First-principles data

Q: What does r²SCAN give for Cu₂GeSe₂Te (Imm2, #44)?
A: The density is 5.76 g/cm³, the energy above competing phases is 11 meV/atom and the states at Fermi level is 0.03 per eV per atom.

Q: What does r²SCAN give for a C₇Cr₂Ti₅(21̄1) slab (P1̄, #2)?
A: The work function is 4.28 eV.